Simulation summary

Q: What does RPBE//rev-vdW-DF2 give for the reaction Ru(CH3)Cp(CO)2* → Ru(CH2)Cp(CO)2* + H* on Ru(0001) precovered with 6.3 CH3 per nm² (1.59 nm² cell) (remark: the barrier may be too high, as the path starts above the reactants' lowest state; the layer rearranges into a higher form than its reference, and a lower one may exist; the search may have missed a lower arrangement of the layer)?
A: The ETS(covered) − ETS(clean), both relative to the gas phase is 2.31 eV.